Simulation summary

Q: What does DFT (r2SCAN) give for Pb₂Sb₂Y (R3̄m, no. 166)?
A: The density is 7.36 g/cm³, the energy above competing phases is 177 meV/atom, the cohesive energy is 3.38 eV/atom and the states at Fermi level is 0.72 per eV per atom.

Q: What does r2SCAN+rVV10 give for AsTeY (Pnma, no. 62)?
A: The density is 6.42 g/cm³, the energy above competing phases is -47 meV/atom and the cohesive energy is 4.69 eV/atom.

Q: What does r2SCAN+rVV10 give for CsMgScSe₃ (Cmcm, no. 63)?
A: The density is 4.22 g/cm³, the energy above competing phases is 27 meV/atom and the cohesive energy is 4.20 eV/atom.

Task: estimate the r2SCAN+rVV10 result for ordered KHg₀.₅Cd₀.₅F₃ (P2₁/c, no. 14).
Answer: density 5.12 g/cm³, energy above competing phases 8 meV/atom and cohesive energy 3.39 eV/atom

Q: What does DFT (r2SCAN) give for AlO₆Y₃ (P2₁/c, no. 14)?
A: The density is 5.36 g/cm³, the energy above competing phases is 109 meV/atom and the cohesive energy is 6.95 eV/atom.

Task: estimate the DFT (r2SCAN) result for Al₂C₂CrMoTi (R3m, no. 160).
Answer: density 5.23 g/cm³, energy above competing phases 69 meV/atom, cohesive energy 5.58 eV/atom and states at Fermi level 0.36 per eV per atom

Task: estimate the DFT (r2SCAN) result for Dy4O5Se (P-3m1).
Answer: density 8.83 g/cm³ and energy above competing phases 35 meV/atom

Task: estimate the DFT (PBEsol) result for AsTa₂W₉ (P4/nmm, no. 129).
Answer: density 18.16 g/cm³, energy above competing phases 84 meV/atom and states at Fermi level 0.36 per eV per atom

Q: What does r2SCAN+rVV10 give for Ga₂Se₆SiTl₂ (I4/mcm, no. 140)?
A: The density is 5.84 g/cm³, the energy above competing phases is -5 meV/atom and the cohesive energy is 3.53 eV/atom.

Q: What does DFT (r2SCAN) give for CaMgAl2Si2N6 (P21)?
A: The density is 3.21 g/cm³, the energy above competing phases is 25 meV/atom and the cohesive energy is 5.55 eV/atom.

Q: What does r2SCAN+rVV10 give for Ac₂O₃ (Ia3̄, no. 206)?
A: The density is 8.16 g/cm³, the energy above competing phases is 33 meV/atom and the cohesive energy is 6.85 eV/atom.
When Ac2O3 (hexagonal La2O3 type, P-3m1) is measured, the density is 9.19 g/cm³ (X-ray diffraction).

Task: estimate the DFT (r2SCAN) result for ordered InAs₀.₆P₀.₄ (Cmc2₁, no. 36).
Answer: density 5.23 g/cm³, energy above competing phases 9 meV/atom and cohesive energy 3.11 eV/atom